DFT results

unpassivated Co(0001) surface, reaction AlCl3 → AlCl2* + Cl* (dissociative adsorption), lateral cell area of 0.84 nm² / r2SCAN+rVV10 (remark: the saddle covers only a later part of the step; the saddle may be that of another motion) / Bader charge of reacting Al (TS): 1.99 e / Bader charge of reacting Cl (TS): -0.57 e